Simulation summary

NaCl-type BaO with 1 Ca substituted for Ba per 16 formula units (sp. gr. R3m, zero applied stress, pseudo-cubic basis with c ≥ b ≥ a) was studied in PBEsol on r²SCAN+rVV10 geometries (remark: not checked against measurements), where its mean Born effective charge of O along a equals -2.73 e, its mean Born effective charge of O along b equals -2.73 e and its mean Born effective charge of O along c equals -2.73 e. Within PBEsol on r²SCAN+rVV10 geometries, a (111)-oriented rock-salt MgO/BeO superlattice (period of 1 and 1 cation planes, no applied stress, R3, pseudocubic lattice vectors with a ≤ b ≤ c) (remark: not checked against measurements; the rock-salt cell is probably only metastable; the structure is a saddle, not a minimum) is found to have a mean Born effective charge of O along a of -2.03 e, a mean Born effective charge of O along b of -2.03 e and a mean Born effective charge of O along c of -2.03 e.